First-principles data

Formula & Space group & Case & Method & Formation energy [eV] \\
\hline
ordered Sn$_{0.25}$Ge$_{0.75}$ & P6$_{3}$mc & neutral V$_{\mathrm{Ge}}$ (next to 1 Ge and 3 Sn), 32-atom cell, Ge-rich growth conditions & PBEsol & 1.35 \\